DFT results

## clean (111) facet of Cu, reaction SiPh(OMe)3 → C9H13O3Si* + H* (by C-H scission; SiPh(OMe)3 = trimethoxy(phenyl)silane), surface cell area 1.48 nm², p = 10 Pa
transition-state theory on optB88-vdW//r2SCAN+rVV10 results
remark: r2SCAN+rVV10 missed its lab check on sticking probabilities
Arrhenius activation energy of the reaction from the adsorbed state (250 °C): 1.21 eV
log10 of the rate constant of the reaction from the adsorbed state in s⁻¹ (250 °C): 1.4
log10 of the reverse rate constant in s⁻¹ (250 °C): 6.7
log10 of the reaction probability per collision (250 °C): -9.7

## the gas-phase reaction Rh(iPr-amd)(chd) + NH3 → Rh(NH2)(chd) + HiPr-amd, chd: 1,3-cyclohexadiene, iPr-amd: N,N'-diisopropylacetamidinato
transition-state theory on PBE0-D3(BJ) results
remark: not checked against measurements; the saddle lies below the separated products; the barrier from the reactants' complex may be much higher
log10 of the rate per molecule in s⁻¹ under 100 Pa of the co-reactant (200 °C): -2.4
log10 of the rate per molecule in s⁻¹ under 100 Pa of the co-reactant (300 °C): -0.3
log10 of the rate per molecule in s⁻¹ under 100 Pa of the co-reactant (400 °C): 1.1

## amorphous In2O3, O atom (of a hydroxyl; neighbours In at 2.24 Å (which has 6 O), In at 2.26 Å (6 O), In at 2.27 Å (6 O); H at 0.996 Å; 1.0 Å from the defect) at interstitial H (charge -1; as a hydroxyl; nearest metals In at 2.9 Å, In at 2.9 Å, In at 2.9 Å, In at 3.0 Å and In at 3.0 Å)
LAK ΔSCF on r2SCAN geometries results
remark: a learned potential made the glass; it may ionize in a larger cell; metals trap two of the electrons, and in HSE06 such forms are almost never as stable as charge +1; includes a lasting rearrangement of the glass; without the cell's charged background, about 0.2 eV higher per unit of positive charge
core-level O 1s binding-energy shift (relative to its element's mean in the defect-free film): 1.93 eV

## solid phase of Hf(NO₃)₄, molecular crystal, sp. gr. P21/c, Z(primitive) = 4, assumed isotypic with the Ti analogue
rev-vdW-DF2 results
remark: this method missed its lab check on differences between like compounds; melting and decomposition are ignored; this functional's sublimation energies depend on the pseudopotentials
log10 of the vapor pressure in Pa (-25 °C): -0.4
log10 of the vapor pressure in Pa (25 °C): 2.4
log10 of the vapor pressure in Pa (75 °C): 4.3
sublimation temperature at a vapor pressure of 1 Torr: 293 K

## 4H-SiC in P6₃mc, hexagonal, N dopant on a C site, 4H polytype, charge +1, on the C site with 4 Si at 1.88 to 1.90 Å, atom: Si with 3 C at 1.86 to 1.87 Å and 1 N at 1.91 Å, 1.9 Å from the defect
PBEsol ΔSCF on r2SCAN geometries results
remark: such values missed their lab check; the frozen core may make Si's shifts 10 to 20% too large
core-level Si 2p binding-energy shift (relative to the same site in the perfect crystal): 1.04 eV
core-level Si 2p binding-energy shift (relative to the mean over Si's sites in the perfect crystal): 1.02 eV

## L12 Al₃Sc in Pm3̄m, cubic, Ir dopant on an Al site
DFT-r2SCAN results
remark: not checked against measurements
lowest principal value of the elastic dipole (positive if it expands the crystal): -3.8 eV
middle principal value of the elastic dipole (positive if it expands the crystal): -1.3 eV
highest principal value of the elastic dipole (positive if it expands the crystal): -1.3 eV

## the gas-phase abstraction Ir(acac)(CO)2 + OH → Ir(CH3C(O)CHC(CH2)O)(CO)2 + H2O, acac: acetylacetonate
ωB97M-V//ωB97X-D3(BJ) results
remark: this method missed its lab check on transition metals' reaction enthalpies
reaction enthalpy at 298 K: -94.6 kJ/mol
Gibbs energy of reaction at 100 °C and 1 bar: -97.6 kJ/mol
Gibbs energy of reaction at 200 °C and 1 bar: -98.8 kJ/mol
Gibbs energy of reaction at 300 °C and 1 bar: -100.0 kJ/mol
Gibbs energy of reaction at 400 °C and 1 bar: -101.4 kJ/mol

## SiOCH, modeled as methylated amorphous SiO₂ with 2.8 Si-CH₃ and 1.4 OH per nm², bis(ethylcyclopentadienyl)ruthenium adsorbed on a full inhibitor layer of (dimethylamino)trimethylsilane (bound by SiMe3(NMe2) + H* → SiC3H9* + C2H7N; 0.7 per nm²), surface cell area 1.45 nm², p = 10 Pa
transition-state theory on ωB97M-V//r2SCAN+rVV10 results
remark: not checked against measurements; one patch of a glass that a learned potential made; the slab may have a lower form; with estimated vibrations
log10 of the equilibrium fractional coverage by the intact molecule, ignoring reactions (250 °C): -7.3

## La3Cu4P4O2 in I4/mmm, r2SCAN structure
r2SCAN + SOC results
ballistic conductance per area (across the (001) plane): 0.0605 ×10¹⁵ S/m²
ballistic conductance per area (across the (100) plane): 0.283 ×10¹⁵ S/m²
ballistic conductance per area (across the (110) plane): 0.248 ×10¹⁵ S/m²
ballistic conductance per area (across the (101) plane): 0.281 ×10¹⁵ S/m²
ballistic conductance per area (across the (111) plane): 0.247 ×10¹⁵ S/m²

## reaction MoH((CH3)3CN)2Cl* + H* → Mo((CH3)3CN)2Cl* + H2* on Mo(110)
harmonic transition-state theory on optB88-vdW//rev-vdW-DF2 results
remark: the same calculation in rev-vdW-DF2 missed its lab check on barriers; probably too high; only an estimate, as no saddle converged; further bonds break past the saddle
log10 of the backward rate constant in s⁻¹ (300 °C, per site at unit coverages): 12.1

## Cl_O in amorphous In-Ga oxide (In:Ga = 2:1), on the site of a host O formerly bound to In (2.08 Å), In (2.14 Å), In (2.15 Å) and In (2.40 Å)
HISS results
remark: a learned potential made the glass; not checked against measurements; one site in one model; includes a lasting rearrangement of the glass
transition level below conduction band (+1/-1): -0.47 eV

## wurtzite GaN in P6₃mc, hexagonal, Ga antisite on the N site, M_tot = 2 μ_B at q = +2, M_tot = 3 μ_B at q = +1
DFT-r2SCAN results
remark: the carrier changes its orbital on the way; from an extrapolated curve; such barriers missed their lab check, and real ones can be far lower
classical capture barrier from the configuration-coordinate curves (hole capture at charge +1): 0.00 eV

## aqueous-phase Sn–O bond scission in the SnO₂ cluster model Sn(OH)₃-OSn(OH)₃ by HO₂⁻ without O–O cleavage in the anion, 3 additional explicit H₂O, etchant at 1 mol L⁻¹, path starting with binding of the new group at the metal center
PBE0-D3(BJ)/SMD//B3LYP-D4 results
remark: this method missed its lab check; the metal has fewer neighbors than in many solids, so may react far more easily than its film; the metal may hold too few waters; ωB97M-V's barriers on metals are below measured ones; forms with a further bridge, which can be much lower, were left out
Gibbs energy barrier at 25 °C (largest rise from the reactants or any minimum reached first): 36.3 kJ/mol
log10 of the Eyring rate per bond in s⁻¹ (25 °C, 1 mol/L of etchant): 6.4

## the reaction NH3* → NH2* + H* on Ru(0001) precovered with 2.0 tmm per nm², 1.02 nm² cell, tmm: trimethylenemethane
harmonic transition-state theory on RPBE//rev-vdW-DF2 results
remark: any barrier to entering the layer is left out
log10 of the reaction probability per collision from the gas (300 °C, if the layer doesn't block it): -10.6

## a-InGaZnO₄ functionalized with OH at 6.9 groups/nm², Cl atom (bonded to Hf; accepting an H bond from O; Cl-Hf 2.43 Å) of intact adsorbed HfCl4, areal coverage of 0.86 per square nanometer
HSE06 ΔSCF on r2SCAN+rVV10 geometries results
remark: its lab check passed, but had no case like this; one small patch, and a learned potential made the glass; the surface is metastable, as it has a lower form; a bond of the surface opens
core-level Cl 2p3/2 binding energy (from the vacuum level of the adsorbate-free surface, calibrated to one measured line): 202.43 eV

## the reaction CH3OH* → CH3O* + H* on N-terminated ε-TaN(10-11)
harmonic transition-state theory on rev-vdW-DF2 results
remark: this method missed its lab check on barriers
log10 of the forward rate constant in s⁻¹ (200 °C): 11.8
log10 of the forward rate constant in s⁻¹ (300 °C): 11.9
log10 of the forward rate constant in s⁻¹ (400 °C): 11.9
log10 of the backward rate constant in s⁻¹ (300 °C, per site at unit coverages): -4.1
log10 of the reaction probability per collision from the gas (300 °C): 0.0

## p(2×2) asymmetric-dimer reconstruction of clean Si(100), C atom (bonded to H, 2 C and Zr; one of 5 alike) of intact adsorbed ZrCp(NMe2)3, areal coverage of 0.85 per square nanometer
r2SCAN+rVV10 results
remark: partly dissociated, with a bond stretched by over 18%
bond length C-H: 1.08 Å
shortest bond length C-C: 1.41 Å
longest bond length C-C: 1.42 Å
bond length C-Zr: 2.57 Å
height above the adsorbate-free surface's top heavy atom: 4.3 Å

## bond scission of adsorbed AlH₂Cl that gives AlH₂* and Cl* on iridium (111)
harmonic transition-state theory on r2SCAN+rVV10//rev-vdW-DF2 results
remark: the same calculation in rev-vdW-DF2 missed its lab check on barriers; a bond is so stretched that an adsorbate may be little more than its pieces; the barrier may be far too high, as the path may not begin at the reactant's lowest pose
log10 of the forward rate constant in s⁻¹ (200 °C): -3.0
log10 of the forward rate constant in s⁻¹ (300 °C): -0.3
log10 of the forward rate constant in s⁻¹ (400 °C): 1.7
log10 of the backward rate constant in s⁻¹ (300 °C, per site at unit coverages): 9.8

## NH₂ adsorbed at the bare (0001) face of β-Si₃N₄, molecular adsorption, coverage 0.67 nm⁻²
rev-vdW-DF2//r2SCAN+rVV10 results
remark: not checked against measurements; the surface is metastable, as it has a lower form
adsorption energy (negative if bound): -3.41 eV

## wurtzite ZnO in P63mc, interstitial Li, charge +1, no free-carrier scattering, averaged over directions
PBEsol (partly with r2SCAN force constants) + T-matrix and Boltzmann transport results
remark: the same calculation in r2SCAN missed its lab check on dopants that give free carriers; the defect's scattering is probably a little low
lattice thermal conductivity at 300 K (1e17 defects/cm³): 46.4 W/(m K)
lattice thermal conductivity at 300 K (1e18 defects/cm³): 46.2 W/(m K)
lattice thermal conductivity at 300 K (1e19 defects/cm³): 44.9 W/(m K)
lattice thermal conductivity at 300 K (1e20 defects/cm³): 36.1 W/(m K)
lattice thermal conductivity at 300 K (1e21 defects/cm³): 18.4 W/(m K)

## V_O near the a-Al₂O₃/a-SiO₂ interface, 5.2 Å into the amorphous Al2O3 from interface 1, total charge +1, reaction: H in the O vacancy → the vacancy + H on a nearby anion
HSE06 + transition-state theory with a kT/h prefactor results
remark: one path at one site in one model; not checked against measurements
log10 of the zero-point-corrected forward rate per second (at 125 °C): -28.2
log10 of the zero-point-corrected forward rate per second (at 400 °C): -11.2

## amorphous WO3 with 4.1 OH per nm² (a model of tungsten's native oxide), reaction pyridine → C5H4N* + H* (by C-H scission), 1.46 nm² cell, gas at 10 Pa
transition-state theory on r2SCAN+rVV10 results
remark: this method missed its lab check on sticking probabilities; a lower path may exist; one patch of a glass that a learned potential made; the product can fall back, so it assumes a further step that takes 1 s; with estimated vibrations
log10 of the net rate per site in s⁻¹, ignoring competing reactions (150 °C): -19.5
log10 of the net rate per site in s⁻¹, ignoring competing reactions (250 °C): -17.8
log10 of the net rate per site in s⁻¹, ignoring competing reactions (350 °C): -16.9
log10 of the net rate per site in s⁻¹, ignoring competing reactions (450 °C): -16.3

## reaction CH₃COOH + Si(OH)₄ → Si(OH)₃(OC(O)(CH₃)) + H₂O in aqueous solution, undissociated solutes at 1 mol L⁻¹ in pure water, no explicit solvent molecules
ωB97M-V/C-PCM//B3LYP-D4 results
remark: checked against only a few measurements
Gibbs energy of reaction at 25 °C: 23.3 kJ/mol

## aluminum antimonide (AlSb) in F4̄3m, cubic, O in an interstitial position
r2SCAN+rVV10 with HSE06 band edges results
remark: a lower state may be missing; spin-orbit coupling matters here, and is left out
transition level above valence band (0/-2): 0.66 eV
transition level below conduction band (0/-2): 1.09 eV